Calculated properties

| Compound | Symmetry | Case | Method | Remark | Surface energy σ [J m⁻²] |
|---|---|---|---|---|---|
| monoclinic In2SnSiO7 | Cm | (010) facet, 8.9 Å thick film | SevenNet-0 (machine-learned potential) | - | 0.9 |
| hexagonal HfNbC2 | P-6m2 | (11-20) facet, 9.6 Å thick film | PET-MAD-S 1.6 (machine-learned potential) | - | 3.6 |
| orthorhombic HfZrO4 | Pmmn | (100) facet, 7.1 Å thick film | DFT (PBE) | doubtful: it includes the strain energy of another functional's geometry | 1.1 |
| Sr2Cl2BrI | R3m | (11-20) surface, 9.6 Å film | DFT (PBE) | - | 0.2 |
| orthorhombic Si5CGe4 | Imm2 | (100) facet, 3.7 Å thick film | DFT (PBE) | doubtful: it includes the strain energy of another functional's geometry | 0.8 |
| Cs3HF2 | Immm | (001) surface, 6.4 Å film | DFT (PBEsol) | - | 0.3 |
| orthorhombic YCrO3 | Pnma | (001) facet, 10.4 Å thick film | DFT (LDA) | not the ground state; doubtful: it includes the strain energy of another functional's geometry | 2.0 |
| hexagonal WN | P63mc | (10-10) facet, 5.1 Å thick film | rev-vdW-DF2 | doubtful: it includes the strain energy of another functional's geometry | 1.5 |
| tetragonal FeB | I41/amd | (110) facet, 4.1 Å thick film | DFT (r2SCAN) | doubtful: it includes the strain energy of another functional's geometry | 2.2 |
| hexagonal TaVN2 | P-6m2 | (11-20) facet, 7.1 Å thick film | DFT (r2SCAN) | doubtful: it includes the strain energy of another functional's geometry | 3.1 |
| trigonal MgZnO2 | P3m1 | (11-20) facet, 6.6 Å thick film | rigid-ion Morse (force field) | - | 1.3 |
| monoclinic Ga2O3 | - | (100) facet, 6.0 Å thick film | optB86b-vdW | doubtful: it includes the strain energy of another functional's geometry | 0.7 |
| W3Mo2 | C2/m | (001) surface, 14.9 Å film | PET-OMat-S (machine-learned potential) | - | 3.2 |
| fct FePt | - | (110) facet, 11.4 Å thick film | LDA (VWN) | doubtful: it includes the strain energy of another functional's geometry | 2.8 |
| wurtzite MgTe | P63mc | (10-10) facet, 8.0 Å thick film | WC | doubtful: it includes the strain energy of another functional's geometry | 0.3 |
| trigonal InAl2N3 | P3m1 | (11-20) facet, 9.8 Å thick film | PBEsol+D3(BJ) | doubtful: it includes the strain energy of another functional's geometry | 2.0 |